Calculated properties

SevenNet-0+D3(BJ) (machine-learned potential) gives MgCdTe2 (R3m) a G_Hill of 8.85 GPa, a Young's modulus (Voigt–Reuss–Hill average) of 24.66 GPa, an elastic stiffness constant C11 of 53.56 GPa, an elastic stiffness constant C12 of 33.11 GPa, an elastic stiffness constant C13 of 30.22 GPa and an elastic stiffness constant C33 of 53.75 GPa.